Compound; System; Functional; Remark; Result
α-cristobalite SiO2(101) with a single-silanol density of 4.9 nm⁻²; band of the O-H stretch of weakly hydrogen-bonded OH bonded to Si (one mode per cell) at the reacting site before the step Ta-O-H* + HfCl4 → Ta-O-HfCl3* + HCl (earlier: TaCl5 binds at O-H and loses Cl as HCl, then H2O replaces the grafted group's Cl with OH, releasing HCl (four times)), computational cell 1.6 nm² in area; PBEsol; -; mean length of the bonds involved in the stretch 0.986 Å
β-Si3N4(0001) with 6.0 NH2 and 6.0 NH per nm²; band of the symmetric N-H stretch of weakly hydrogen-bonded NH2 bonded to Si (2 modes per cell) at the reacting site after the step Ru(dmbd)(CO)3 → Ru(dmbd)(CO)2* + CO (dmbd = 2,3-dimethylbutadiene), 1.5 nm² cell; r2SCAN+rVV10; the product may have lower forms; "mean length of the bonds involved in the stretch 1.010 Å; bond-projected interatomic force constant in Cartesian coordinates 42.2 eV/Å²; d(H···C/N) 2.36 Å"
otherwise H-saturated Si(001)-2×1 with one Ge surface layer; band of the symmetric Ge-Si stretch of Si bonded to two Ge (one mode per cell) at the reacting site after the step SiH2* → Si* + H2(g) (bridging the two atoms of one dimer (Ge and Ge)), computational cell 2.4 nm² in area; r2SCAN+rVV10; the product may have lower forms; "mean length of the bonds involved in the stretch 2.337 Å; bond-projected interatomic force constant in Cartesian coordinates 8.7 eV/Å²"